Compound	Case	Theory	Remark	Energy of the transition state relative to the gas-phase reactant [eV]
the reaction Ru(cymene)(tmm)* → Ru(cyclo[C(C(CH3)2)CHCHC(CH3)CHCH])(tmm)* + H* on Ru(0001) precovered with 3.8 NH per nm²	1.59 nm² cell, cymene: p-cymene, tmm: trimethylenemethane	optB88-vdW//rev-vdW-DF2	the same calculation in rev-vdW-DF2 missed its lab check on clean surfaces' barriers; any barrier to entering the layer is left out	-0.49